| Compound | Symmetry | Theory | Computed band gap [eV] |
|---|---|---|---|
| CaAg<sub>2</sub>S<sub>2</sub> | P-3m1, #164 | HSE06 | 1.85 |